Calculated properties

α-Al2O3(0001) (hydroxylated, bridging OH: 15.3 nm⁻²), band of the bend of CH bonded to two C and Ru (mixed with the C-C stretch of CH bonded to two C and Ru; the 4th highest in wavenumber of 7 such; 2 modes per cell) at the reacting site after the step Ru(chd)(CO)3 → Ru(chd)(CO)2* + CO (chd = 1,3-cyclohexadiene), slab model with a cell area of 1.4 nm²; PBEsol (remark: not checked against measurements; the product may have lower forms); infrared intensity (per cell, field normal to the surface) 2.3 km/mol
monoclinic gallium oxide, Au_i center, optimal growth conditions for doping, Au at 0 eV on a chemical-potential scale where the pure element is 0; r²SCAN with HSE06 band edges (remark: a lower state may be missing; not checked against measurements); formation energy with Fermi level at valence band top (charge -1) 10.36 eV
O2* dissociation to 2 O* on CO/Ir(111) at a coverage of 7.8 CO/nm², periodic surface cell of 1.03 square nanometres; harmonic transition-state theory on r²SCAN+rVV10//rev-vdW-DF2 (remark: the same calculation in rev-vdW-DF2 missed its lab check on clean surfaces' barriers; any barrier to entering the layer is left out); log10 of the reaction probability per collision from the gas (300 °C, if the layer doesn't block it) 0.0
rearranged form of bare β-Si3N4(0001), one impact of a neutral 25 eV N atom, incident along the normal, aimed at a point 0.1 Å from the highest Si atom, on a line that passes 0.10 Å from Si 0.6 Å below the top and 1.66 Å from N at the top, slab at 0 K, depths below the host's highest atom, negative above it; r²SCAN molecular dynamics (remark: one trajectory, not a mean); distance from the projectile to its nearest atom (at 0.5 fs) 3.31 Å; distance from the projectile to its nearest atom (at 3.9 fs) 2.78 Å; distance from the projectile to its nearest atom (at 7.3 fs) 2.21 Å; distance from the projectile to its nearest atom (at 10.7 fs) 1.59 Å; distance from the projectile to its nearest atom (at 14.2 fs) 1.12 Å; distance from the projectile to its nearest atom (at 17.6 fs) 1.46 Å